| formula | space group | theory | result |
|---|---|---|---|
| rhombohedral LuOH | R-3m | PBEsol | E_f -2.30 eV per atom |
| rhombohedral SrSnHf2O6 | R3 | HSE06 | calculated E_gap 4.19 eV |